r2SCAN gives orthorhombic CrSi₂Y [Cmcm] a modulus of elasticity in shear of 66.4 GPa, a Young's modulus of elasticity of 163 GPa, a ν of 0.23, a calculated density of 4.62 g/cm3, a modulus of hydrostatic compression of 97.6 GPa and a universal anisotropy factor AU of 0.19. r2SCAN+rVV10 predicts that trigonal Ga₂Ni₅Te₄ [P3̄m1] has an imaginary part of the interband dielectric function at 3 eV of 15 and an imaginary part of the interband dielectric function at 5 eV of 6.7.